Computed values

LAK run on In2PAs [#8] (remark: doubtful: it includes the strain energy of another functional's geometry) finished: formation energy = -0.4 eV/atom
MACE-MPA-0 (machine-learned potential) run on WSeTe [P-6m2], P-6m2 order with 7% unlike pairs (remark: doubtful: it includes the strain energy of another functional's geometry) finished: formation energy = -0.3 eV/atom
SevenNet-l3i5 (machine-learned potential) run on Ti2TaN3 [#71] finished: formation energy = -1.5 eV/atom
LDA run on Pb2SeTe [#10], P2/m atomic arrangement (remark: doubtful: it includes the strain energy of another functional's geometry) finished: formation energy = -0.4 eV/atom
MACE-MPA-0 (machine-learned potential) run on Ga7YP8 [#156] finished: formation energy = -0.5 eV/atom
PET-OMat-S (machine-learned potential) run on CoPd3Ni2Si3 [#119] finished: formation energy = -0.1 eV/atom
PBE run on Sm3Mn4Co7B4 [Cmmm] finished: formation energy = -0.2 eV/atom
PBE+D3(BJ) run on SbInSe2Te [#160] finished: formation energy = -0.3 eV/atom
SevenNet-0 (machine-learned potential) run on BaGd [#221] finished: formation energy = 0.2 eV/atom
optB88-vdW run on Hf2TiSe6 [#164] finished: formation energy = -1.3 eV/atom
r2SCAN run on A15 Ta3Si finished: formation energy = -0.3 eV/atom [experiment: Ta3Si (P42/n): formation enthalpy -154 kJ/mol (298 K)]
r2SCAN+rVV10 run on In2AlP3 [P3m1] (remark: doubtful: it includes the strain energy of another functional's geometry) finished: formation energy = -0.4 eV/atom
LDA run on Al3Sb2As [#156] finished: formation energy = -0.3 eV/atom
MS2 run on CuBiSeCl2 [#63] (remark: doubtful: it includes the strain energy of another functional's geometry) finished: formation energy = -0.5 eV/atom
PET-OMAD-S (machine-learned potential) run on GeSe2, sheet finished: formation energy = -0.2 eV/atom
PBE+U run on Mn2FeNbO6 [#146] finished: formation energy = -2.3 eV/atom